| crystal | system | functional | remark | result |
|---|---|---|---|---|
| Si(100)-(2×1), with one F on each dimer atom | etch step F(g) → F (on the site's own Si), with the surface's Ge-Si (the named bond) parted (the first reaction of F• near the Si-Ge back bond of (*Ge)2(*SiF)SiF; Ge in place of two of the site's Si neighbours), 1.18 nm² cell | rev-vdW-DF2//r²SCAN+rVV10 | not checked against measurements; its electronic state is in doubt | reaction energy ΔEr from the isolated reactants to the product -4.07 eV |
| *CH2CHCH2 + *O → *CH2CHCH + *OH on Pt(111) | - | RPBE//rev-vdW-DF2 | not checked against measurements | reaction energy at infinite separation of the adsorbed species 0.15 eV |
| step HCOOH* → HCO* + OH* on the (321) surface of molybdenum precovered with 1.2 PhEt per nm² | 1.67 nm² cell, PhEt: ethylbenzene | r²SCAN+rVV10//rev-vdW-DF2 | not checked against measurements | reaction energy at infinite separation of the adsorbed species -1.83 eV |
| 4H-SiC(000-1), with one H on each top C atom | etch step F2(g) → F (on a further H) + F (on the site's neighbour Si), with the surface's C-Si and C-H parted, which frees HF (the first reaction of F2 near the C-Si back bond of (*Si)3CH), 0.98 nm² cell | rev-vdW-DF2//r²SCAN+rVV10 | not checked against measurements; on the hexagonally stacked one of this polytype's two terraces; the path was followed in a higher electronic state | energy of the product state with respect to the non-interacting reactants -2.81 eV |
| the reaction Hf(NH2)Br3* → Hf(NH2)Br2* + Br* on Hf/N-terminated HfN(100) | - | rev-vdW-DF2 | this method puts whole depositions too far uphill | reaction energy at infinite separation of the adsorbed species 0.75 eV |
| reaction SiH3SiH2* → SiH3* + SiH2* on Ni-terminated δ-Ni2Si(100) (axes b < a < c) precovered with 13.4 Si per nm² | A = 1.05 nm² | RPBE//rev-vdW-DF2 | not checked against measurements; the surface itself rearranges | reaction energy at infinite separation of the adsorbed species -0.37 eV |
| H2_ads + Cl_ads -> HCl_ads + H_ads on RuAl(110) (mixed Al/Ru-terminated) | - | RPBE//rev-vdW-DF2 | not checked against measurements | reaction energy at infinite separation of the adsorbed species 0.97 eV |
| the reaction CH3OH* → CH3* + OH* on Rh(211) precovered with 1.7 (MeCp) per nm² | 1.78 nm² cell | r²SCAN+rVV10//rev-vdW-DF2 | not checked against measurements; the layer has a lower arrangement that the search missed; the slab's lower magnetic state isn't used | reaction energy at infinite separation of the adsorbed species -1.14 eV |